Calculated properties

orthorhombic LuSe5 in Cmcm, #63, +1.5% (010) biaxial strain by r2SCAN+D3(BJ) -> cell volume per atom 27.3 Å3/atom
tetragonal La3N2Sn in I4/mmm, #139 by r2SCAN -> cell volume per atom 24.6 Å3/atom
CuInGa4Se8 in P-42m by PBEsol -> cell volume per atom 24.1 Å3/atom
rhombohedral GaNiO6Sc2 in R3, #146 by HSE12s -> highest spin magnetic moment among all atomic sites 1.425 μ_B